Compound, Case, Functional, Remark, Isotropic component of the ⁶⁹Ga hyperfine coupling tensor [MHz], Smallest-magnitude ⁶⁹Ga A-tensor principal value [MHz], ⁶⁹Ga hyperfine principal value (intermediate in magnitude) [MHz], Principal ⁶⁹Ga hyperfine coupling constant of largest magnitude [MHz]
InGaZnO₄ in a low-density amorphous state at 4.75 g/cm³, "Ga atom (neighbours O at 1.82, 1.83 and 1.90 Å; nearest metal In at 2.99 Å; 1.85 Å from the defect) at an O vacancy (charge +1; the missing O was bonded to 1 In and 1 Ga; nearest metals Ga at 1.9 Å, In at 1.9 Å, In at 3.2 Å, Zn at 3.5 Å and Zn at 3.9 Å)", LAK on r2SCAN geometries, not checked against measurements; a learned potential made the glass; the isotropic part lacks core polarization; this form is never the stable one in HSE06, 983, 927, 929, 1093